Calculations on the mean spectrum of 8 random O atoms in amorphous In-Ga-Zn oxide (In:Ga:Zn = 1:3:2) (defect-free, quenched sample 3, 1 eV broadening, energy scale calibrated to ZnO's measured peak) with LAK with a full core hole on r²SCAN geometries (remark: such values missed their lab check; a learned potential made the glass) yield an O K-edge absorption threshold (taken at a cross-section of 0.25 Mb) of 531.94 eV, a normalized first moment of the O K-edge XAS spectrum over 528–548 eV of 538.55 eV, a X-ray absorption peak energy E_p (O K edge, 1st of 3 peaks) of 534.5 eV, an energy of the 2nd of 3 peaks in the O K-edge XANES of 537.6 eV and an energy of the 3rd of 3 absorption maxima at the oxygen K edge of 540.5 eV. Calculations on an O atom (of a hydroxyl; neighbours Zn at 2.04 Å (which has 4 O), Zn at 2.09 Å (5 O), In at 2.15 Å (6 O); H at 0.987 Å; 0.99 Å from the defect) at interstitial H (charge +1; as a hydroxyl; nearest metals Zn at 2.4 Å, Zn at 2.5 Å, Zn at 2.6 Å, In at 2.7 Å and Zn at 2.9 Å) in am-InGaZnO4 (spectral broadening 1 eV, measured ZnO peak used as the energy calibration standard) with r²SCAN with a full core hole (remark: such values missed their lab check; a learned potential made the glass; includes a lasting rearrangement of the glass) yield an O K-edge absorption threshold (taken at a cross-section of 0.25 Mb) of 533.76 eV, a normalized first moment of the O K-edge XAS spectrum over 528–548 eV of 539.49 eV, a X-ray absorption peak energy E_p (O K edge, 1st of 2 peaks) of 536.7 eV and an energy of the 2nd of 2 peaks in the O K-edge XANES of 539.0 eV. With LAK with a full core hole on r²SCAN geometries, we obtain for an O atom (neighbours Ga at 1.85 Å (which has 4 O), Ga at 1.86 Å (4 O), In at 2.20 Å (6 O)) in amorphous indium gallium zinc oxide with an atomic ratio of In:Ga:Zn = 5:1:3 (defect-free quenched configuration #2, spectral broadening 1 eV, measured ZnO peak used as the energy calibration standard) (remark: such values missed their lab check; a learned potential made the glass) an O K-edge absorption threshold (taken at a cross-section of 0.25 Mb) of 532.29 eV, a normalized first moment of the O K-edge XAS spectrum over 528–548 eV of 538.48 eV, a X-ray absorption peak energy E_p (O K edge, 1st of 2 peaks) of 536.2 eV and an energy of the 2nd of 2 peaks in the O K-edge XANES of 546.3 eV. With r²SCAN with half a core hole, we obtain for an O atom (neighbours Zn at 1.91 Å (which has 4 O), In at 2.12 Å (6 O), In at 2.22 Å (6 O), In at 2.51 Å (6 O)) in amorphous indium gallium zinc oxide with an atomic ratio of In:Ga:Zn = 5:1:6 (quenched structure 3 without defects, reorganized into a lower-energy form, spectrum broadened by 1 eV, energy scale aligned using the measured ZnO peak) (remark: such values missed their lab check; a learned potential made the glass) an O K-edge absorption threshold (taken at a cross-section of 0.25 Mb) of 531.55 eV, a normalized first moment of the O K-edge XAS spectrum over 528–548 eV of 538.30 eV, a X-ray absorption peak energy E_p (O K edge, 1st of 4 peaks) of 533.5 eV, an energy of the 2nd of 4 peaks in the O K-edge XANES of 537.3 eV, an energy of the 3rd of 4 absorption maxima at the oxygen K edge of 538.7 eV and an E_peak (O K-edge XAS, peak 4 of 4) of 544.7 eV. Calculations on an O atom (of a hydroxyl; neighbours Zn at 2.14 Å (which has 5 O), In at 2.15 Å (6 O), In at 2.57 Å (6 O); H at 0.979 Å; 0.98 Å from the defect) at interstitial H (charge +1; as a hydroxyl; nearest metals Zn at 2.4 Å, In at 2.5 Å, In at 2.7 Å, Ga at 3.0 Å and In at 3.0 Å) in amorphous indium gallium zinc oxide with an atomic ratio of In:Ga:Zn = 3:1:2 (spectral broadening 1 eV, measured ZnO peak used as the energy calibration standard) with r²SCAN with a full core hole (remark: such values missed their lab check; a learned potential made the glass) yield an O K-edge absorption threshold (taken at a cross-section of 0.25 Mb) of 532.97 eV, a normalized first moment of the O K-edge XAS spectrum over 528–548 eV of 539.06 eV, a X-ray absorption peak energy E_p (O K edge, 1st of 3 peaks) of 535.3 eV, an energy of the 2nd of 3 peaks in the O K-edge XANES of 539.0 eV and an energy of the 3rd of 3 absorption maxima at the oxygen K edge of 547.1 eV. Calculations on an O atom (neighbours Ga at 1.88 Å (which has 5 O), Ga at 1.94 Å (5 O), Zn at 2.13 Å (6 O), In at 2.49 Å (6 O)) in amorphous In-Ga-Zn oxide (In:Ga:Zn = 4:1:1) (defect-free, quenched sample 2, 1 eV broadening, energy scale calibrated to ZnO's measured peak) with LAK with a full core hole on r²SCAN geometries (remark: such values missed their lab check; a learned potential made the glass) yield an O K-edge absorption threshold (taken at a cross-section of 0.25 Mb) of 532.42 eV, a normalized first moment of the O K-edge XAS spectrum over 528–548 eV of 538.58 eV, a X-ray absorption peak energy E_p (O K edge, 1st of 3 peaks) of 534.7 eV, an energy of the 2nd of 3 peaks in the O K-edge XANES of 539.0 eV and an energy of the 3rd of 3 absorption maxima at the oxygen K edge of 544.6 eV. With LAK with a full core hole on r²SCAN geometries, we obtain for an O atom (neighbours Zn at 2.01 Å (which has 4 O), Zn at 2.02 Å (4 O), Zn at 2.05 Å (4 O), Zn at 2.07 Å (4 O); 1.93 Å from the defect) at an O vacancy (charge +2; the missing O was bonded to 4 Zn; nearest metals Zn at 2.0 Å, Zn at 2.1 Å, Zn at 2.2 Å, Zn at 2.8 Å and Zn at 3.3 Å) in amorphous In-Ga-Zn oxide (In:Ga:Zn = 1:1:4) (1 eV broadening, energy scale calibrated to ZnO's measured peak) (remark: such values missed their lab check; a learned potential made the glass) an O K-edge absorption threshold (taken at a cross-section of 0.25 Mb) of 531.41 eV, a normalized first moment of the O K-edge XAS spectrum over 528–548 eV of 538.45 eV, a X-ray absorption peak energy E_p (O K edge, 1st of 3 peaks) of 534.4 eV, an energy of the 2nd of 3 peaks in the O K-edge XANES of 538.4 eV and an energy of the 3rd of 3 absorption maxima at the oxygen K edge of 542.3 eV. Calculations on an O atom (neighbours Ga at 1.92 Å (which has 5 O), In at 2.05 Å (5 O), In at 2.13 Å (5 O)) in amorphous indium gallium zinc oxide with an atomic ratio of In:Ga:Zn = 10:1:1 (defect-free quenched configuration #2, spectral broadening 1 eV, measured ZnO peak used as the energy calibration standard) with LAK with a full core hole on r²SCAN geometries (remark: such values missed their lab check; a learned potential made the glass) yield an O K-edge absorption threshold (taken at a cross-section of 0.25 Mb) of 531.48 eV, a normalized first moment of the O K-edge XAS spectrum over 528–548 eV of 538.57 eV, a X-ray absorption peak energy E_p (O K edge, 1st of 4 peaks) of 534.0 eV, an energy of the 2nd of 4 peaks in the O K-edge XANES of 536.9 eV, an energy of the 3rd of 4 absorption maxima at the oxygen K edge of 540.5 eV and an E_peak (O K-edge XAS, peak 4 of 4) of 546.1 eV. Calculations on an O atom (of a hydroxyl; neighbours Ga at 1.88 Å (which has 4 O), Zn at 2.04 Å (4 O); H at 0.981 Å; 0.98 Å from the defect) at interstitial H (charge +1; as a hydroxyl; nearest metals Ga at 2.3 Å, Zn at 2.4 Å, Ga at 2.7 Å, Zn at 2.9 Å and Ga at 3.6 Å) in amorphous In-Ga-Zn oxide (In:Ga:Zn = 1:1:2) (1 eV broadening, energy scale calibrated to ZnO's measured peak) with LAK with a full core hole on r²SCAN geometries (remark: such values missed their lab check; a learned potential made the glass) yield an O K-edge absorption threshold (taken at a cross-section of 0.25 Mb) of 533.76 eV, a normalized first moment of the O K-edge XAS spectrum over 528–548 eV of 539.25 eV, a X-ray absorption peak energy E_p (O K edge, 1st of 2 peaks) of 536.4 eV and an energy of the 2nd of 2 peaks in the O K-edge XANES of 539.0 eV. With r²SCAN with a full core hole, we obtain for an O atom (neighbours In at 2.02 Å (which has 5 O), In at 2.06 Å (5 O), In at 2.32 Å (6 O)) in amorphous indium gallium zinc oxide with an atomic ratio of In:Ga:Zn = 2:2:1 (defect-free quenched configuration #3, spectral broadening 1 eV, measured ZnO peak used as the energy calibration standard) (remark: such values missed their lab check; a learned potential made the glass) an O K-edge absorption threshold (taken at a cross-section of 0.25 Mb) of 530.84 eV, a normalized first moment of the O K-edge XAS spectrum over 528–548 eV of 538.18 eV, a X-ray absorption peak energy E_p (O K edge, 1st of 2 peaks) of 532.4 eV and an energy of the 2nd of 2 peaks in the O K-edge XANES of 537.1 eV. With LAK with a full core hole on r²SCAN geometries, we obtain for an O atom (neighbours Ga at 1.85 Å (which has 4 O), Ga at 1.85 Å (4 O), Ga at 2.25 Å (5 O)) in am-Ga2O3 (defect-free quenched configuration #1, spectral broadening 1 eV, measured ZnO peak used as the energy calibration standard) (remark: such values missed their lab check; a learned potential made the glass) an O K-edge absorption threshold (taken at a cross-section of 0.25 Mb) of 532.36 eV, a normalized first moment of the O K-edge XAS spectrum over 528–548 eV of 538.38 eV, a X-ray absorption peak energy E_p (O K edge, 1st of 3 peaks) of 533.6 eV, an energy of the 2nd of 3 peaks in the O K-edge XANES of 535.9 eV and an energy of the 3rd of 3 absorption maxima at the oxygen K edge of 544.1 eV. Calculations on an O atom (neighbours In at 2.11 Å (which has 5 O), In at 2.11 Å (5 O), In at 2.15 Å (5 O), In at 2.30 Å (5 O)) in am-In2O3 (defect-free quenched configuration #3, spectral broadening 1 eV, measured ZnO peak used as the energy calibration standard) with r²SCAN with half a core hole (remark: such values missed their lab check; a learned potential made the glass) yield an O K-edge absorption threshold (taken at a cross-section of 0.25 Mb) of 531.81 eV, a normalized first moment of the O K-edge XAS spectrum over 528–548 eV of 538.49 eV, a X-ray absorption peak energy E_p (O K edge, 1st of 3 peaks) of 533.8 eV, an energy of the 2nd of 3 peaks in the O K-edge XANES of 539.2 eV and an energy of the 3rd of 3 absorption maxima at the oxygen K edge of 544.6 eV.